We ran r2SCAN on Li2PtAl3O6 in R-3m and found that its reflectance difference between polarizations at 633 nm is 3 points, its average interband ε2 from 800 to 2500 nm is 2.8, its mean absorption cross section per unit volume of a small sphere in water at wavelengths from 700 to 1350 nm is 21.3 μm² per μm³ and its mean absorption cross section per unit volume of a small sphere in water at wavelengths from 400 to 700 nm is 13.9 μm² per μm³.
We ran r²SCAN+U on CuO4Tl2 in I41/a and found that its highest magnetic moment on any atom is 0.65 Bohr magnetons, its μ_0M_s is 0.00 T and its lowest energy among non-FM spin configurations, referenced to FM is -4 meV per magnetic atom.
We ran r2SCAN on B4BeCTi3 in Amm2 and found that its ρ(300 K) for 8 nm × 8 nm wire from r2SCAN is 37.8 μΩ cm.
We ran r2SCAN on Li2CuSb in P63/mmc (remark: without scattering by electrons; metallic, and in good metals electrons carry most of the heat; the lattice part leaves out scattering by electrons, so may be too high) and found that its a-axis lattice thermal conductivity at 300 K (r2SCAN, phonon BTE) is 5.44 W/(m·K), its lattice thermal conductivity along the b axis at 300 K (BTE, r2SCAN) is 5.44 W/(m·K), its κL along c at 300 K (r2SCAN-BTE) is 2.63 W/(m·K), its lattice contribution to the thermal conductivity at 300 K (directional average, single isotope per element, r2SCAN + BTE) is 4.55 W/(m·K) and its lattice thermal conductivity along the most conductive direction at 300 K (BTE, r2SCAN) is 5.44 W/(m·K).
We ran r²SCAN+rVV10 on CsF9NaO2Y3 in Ama2 and found that its magnetic moment is 0.00 μB/atom.
When S3ScSn in C2/m is calculated with r2SCAN, the volume is 24.3 Å3/atom.
When zinc-blende ZnS in F-43m (temperature: 300) is calculated with Boltzmann equation in r²SCAN, the average lattice thermal conductivity at 300 K (r2SCAN) is 35.9 W/(m·K), the minimum over directions of the lattice thermal conductivity κl at 300 K from r2SCAN Boltzmann transport is 35.91 W/(m·K), the κL,max/κL,min at 300 K (r2SCAN, BTE) is 1.00, the mean relative phonon linewidth at 300 K (BTE, r2SCAN) is 1.78 % and the r2SCAN BTE coherent share of κ_lat at 300 K is 1.08 %. Measurements on it find a thermal conductivity of 27 W/(m K) (cubic, single crystal, undoped).
When the (11-20) surface of AsCs3Te3 in R3m is calculated with r²SCAN+rVV10, the γ_surf is 0.25 J/m2.
We ran r2SCAN on Ga2GeMgN4 in I-42m and found that its lattice thermal conductivity along the most conductive direction at 300 K (BTE, r2SCAN) is 91.73 W/(m·K).
We ran r2SCAN on KP3 in R3 and found that its magnetic moment is 0.00 μB/atom.
We ran r2SCAN on the (100) surface of Al4Au4Ba3 in Immm and found that its γ_surf is 0.76 J/m2.
When Cd2HgTe3 in Cmc21 (temperature: 600, bands: hse06, carriers: holes, doping: 19) is calculated with phonons at Γ and the response to a field (r²SCAN+rVV10), the ε_static as supplied to AMSET is 12.9 and the effective PO phonon energy ħω_PO is 15 meV.
When BaLa2Te5Zn in I4/mcm (temperature: 900, bands: hse06, carriers: electrons, doping: 19) is calculated with strained cells' levels (r²SCAN, without spin-orbit coupling), the deformation potential constant E1 for electrons is 2.1 eV.
We ran Boltzmann equation in PET-MAD, on a structure that the potential relaxed and DFT didn't on Ge4OSi4Y in R-3m (temperature: 300) and found that its proportion of lattice thermal conductivity due to interband phonon tunnelling at 300 K (Boltzmann transport, machine-learned interatomic potential) is 2.07 %, its 4ph share of the total scattering rate of heat-carrying phonons at 300 K (phonon BTE with an ML potential) is 6.9 %, its κ-weighted median phonon MFP (MLIP, BTE, 300 K) is 60.6 nm, its BTE-calculated a-axis lattice thermal conductivity κL at T = 300 K using a machine learning potential (MLP) is 22.90 W/(m·K), its MLIP-BTE κl ∥ b at 300 K is 22.90 W/(m·K) and its lattice contribution to the c-axis thermal conductivity at 300 K from Boltzmann transport theory with a machine learning potential (MLP) is 6.85 W/(m·K).
When Al3O6Sr2 in I-43m (gap: G0W0) is calculated with the Bethe-Salpeter equation (on r²SCAN's bands, from G0W0's gap), with any spin-orbit correction, the lowest bright exciton energy (incl. any SOC shift) is 1.72 eV.
When CdCs4Ga12P4Sb6 in I-43m (temperature: 900, bands: hse06, carriers: electrons, doping: 19) is calculated with AMSET without the carriers' screening of phonons (r²SCAN's bands fitted to HSE06's, with spin-orbit coupling), the AMSET electron drift mobility at T = 900 K is 125 cm²/Vs, the electron mobility μe at 900 K along the second-highest-mobility axis (AMSET) is 125 cm²/Vs, the polar optical phonon (POP) fraction of intrinsic electron scattering at 900 K is 91 %, the inverse electron lifetime due to polar phonons in the impurity-free crystal at 900 K is 38.7 per ps, the electron drift mobility μ computed using AMSET at a carrier density of 10¹⁹ cm⁻³ and 900 K is 95 cm²/Vs and the electron conductivity σn at 900 K (10¹⁹ electrons/cm³, AMSET) is 153 S/cm.